Calculated properties

- H-terminated Si(100)-(2×1), one H per surface dimer atom, reaction Si-H* + SiCl4 → Si-Cl* + SiHCl3, 1.18 nm² periodic slab model: r2SCAN+rVV10 Si-Cl distance of the bond formed in the reaction, in the product geometry 2.08 Å